{"compound": "AgInLaMg", "space_group": "F-43m, #216", "system": "Pb incorporated on the In sublattice (Pb_{In}), sublattice concentration 1/8", "method": "r2SCAN+SOC", "remark": "doubtful: it includes the strain energy of another functional's geometry", "substitution energy [eV]": -0.03}
{"compound": "HgZn2S3", "system": "(11-20) film, about 8 Å thick (on the ordered crystal's own axes)", "method": "PBEsol", "ionization energy [eV]": 5.91}
{"compound": "Rh6Ta7", "space_group": "R-3m, #166", "system": "(10-11) face, d_slab = 8.8 Å", "method": "HSE06", "work function Φ [eV]": 4.22}
{"compound": "AlNbNi2", "space_group": "P63/mmc, #194", "system": "(11-20) face, d_slab = 10.0 Å", "method": "PET-OMat-S (machine-learned potential)", "surface energy γ [J/m²]": 2.23}